Computed values

Compound	Space group	Theory	Energy relative to the composition-weighted average of Cr2Ru and Mo2Ru in their Fd-3m forms [meV atom⁻¹]
Cr-Mo-Ru compound CrMo3Ru2	R-3m, rhombohedral	RPA@r2SCAN	25.60